Simulation summary

Within r2SCAN+rVV10, the etch step (*O)2SiF2 + HF(g) + HF(g) → (*O)SiF3 + *OH + HF(g) (HF breaking the Si-O back bond, with a second HF as the proton's relay; once the site has reacted with 1 HF) on amorphous SiO2 slab with an areal density of 4.1 OH per nm² (at a site where one Si atom starts bonded to F at 1.57, F at 1.57, O at 1.61, O at 1.61 Å, 1.45 nm² cell) (remark: one patch of a glass that a learned potential made; one site of one small amorphous model; the surface is metastable, as it has a lower form) is found to have a Bader charge of the reacting Si atom at the transition state of 3.38 e and a Bader charge of the reacting O atom at the transition state of -1.58 e.